Formula; Space group; System; Method; Remark; Activation energy of diffusion at a fixed vacancy concentration [eV]
MoSi2; I4/mmm; vacancy-mediated vanadium diffusion, replacing molybdenum, with a molybdenum-site vacancy as its partner; PBEsol on r2SCAN geometries; "the same calculation in r2SCAN missed its lab check; may not be converged with the cell's size; an upper bound"; 6.19
RuSi; Pm-3m; vacancy-mediated Ge diffusion, replacing ruthenium, with a ruthenium-site vacancy as its partner; PBEsol on r2SCAN geometries; "the same calculation in r2SCAN missed its lab check; may not be converged with the cell's size; an upper bound"; 2.89